r2SCAN run on NbAu2 in P6/mmm, (10-11) surface finished: specific surface energy = 1.7 J m-2
r2SCAN run on ReSi in P213, (201) surface finished: specific surface energy = 2.6 J m-2
r2SCAN run on Sr2Cu3O5 in Cmmm, (111) surface (remark: may be polar) finished: specific surface energy = 1.0 J m-2
r2SCAN run on tetragonal Cr3B2(201) slab in P4/mbm finished: specific surface energy = 3.0 J m-2
r2SCAN run on orthorhombic ordered Cd0.6Zn0.4Te0.2Se0.8(110) slab in Imm2 finished: specific surface energy = 0.5 J m-2
PBEsol run on MoCoP2 in P63/mmc, (10-14) surface, no spin finished: specific surface energy = 2.0 J m-2
r2SCAN run on orthorhombic Sc2MgIr3(131) slab in Cmmm finished: specific surface energy = 2.1 J m-2
r2SCAN run on trigonal Mg3Nb6O11(02-21) slab in P-3m1 (remark: may be polar) finished: specific surface energy = 1.9 J m-2